Calculated properties

The (11-1) facet of monoclinic Nb2V3Si4 (#14) was studied in r2SCAN, where its γ_surf equals 2.11 J/m^2.
Within PBEsol, cubic LaPd4Sn12 (#204) is found to have an average volume per atom of 24.2 Å3/atom.
defect chalcopyrite HgIn2Te4 (wavelength: 670, thickness: 2500, diameter: 30, bias: 5, gap: HSE06, bands: semilocal, electron mobility: 350, hole mobility: 50, permittivity: 12.3, shift: 0.4) was studied in a device simulation on DFT inputs (remark: with an input set by hand), where its electron drift mobility in the photodiode equals 350.0 cm²/(V s) and its μ_h (photodiode) equals 50.0 cm²/(V s).
trigonal AlGeO3 (#162) (temperature: 300, grain: 5) was studied in r2SCAN, where its r2SCAN BTE lattice thermal conductivity along c at 300 K equals 32.87 W/m-K.
Within HSE06, cubic CuCo4InTe8 (#216) is found to have a calculated lowest direct bandgap of 0.56 eV.
The (110) facet of orthorhombic AgHg2BS4 (#31) was studied in r2SCAN+rVV10 (remark: perhaps lowered by a distortion), where its γ_surf equals 0.34 J/m^2.
Within r2SCAN, the (10-1) facet of monoclinic Rb2DyP5O15 (#9) (remark: perhaps lowered by a distortion) is found to have a γ_surf of 0.71 J/m^2.
Within AMSET without the carriers' screening of phonons (r2SCAN's bands fitted to HSE06's, with spin-orbit coupling), monoclinic Mg2HgTe3 (#9) is found to have a hole mobility at 600 K (AMSET) of 10 cm²/(V s), a p-type PF_max (AMSET, 600 K) of 7.9 μW/(cm K²), a thermoelectric power from AMSET for 10¹⁹ holes/cm³ at 600 K of 415 μV/K, a maximum p-type thermoelectric figure of merit at 600 K (assumed κ_L) of 0.37, an AMSET-calculated p-type mobility at 600 K along the axis with the second-highest mobility of 9 cm²/(V s) and a polar optical phonon scattering rate of holes in the pure crystal at 600 K of 221.4 per ps.
Within r2SCAN, Dy4AsS3 (Pm-3m) is found to have a bulk modulus B of 99 GPa.
The (101) facet of chalcopyrite CuGaTe2 (#122) was studied in r2SCAN, where its γ_surf equals 0.43 J/m^2.
BaWN3 (P21/c) was studied in r2SCAN, where its magnetic moment per atom equals 0.00 μB/atom.
Within HSE06, cotunnite-type SrH2 is found to have a highest Γ-point phonon frequency without LO–TO splitting (HSE06) of 1071 cm⁻¹, a Raman scattering efficiency of the strongest peak above 50 cm⁻¹ (HSE06) of 100.9 10⁻⁹ per cm and steradian, a HSE06 Raman efficiency summed over all non-longitudinal modes above 50 cm⁻¹ of 270.1 10⁻⁹ per cm and steradian, a strongest-peak-to-total Raman area ratio A_peak/A_total (HSE06) of 37 % and a position of the strongest Raman peak (HSE06) of 681 cm⁻¹.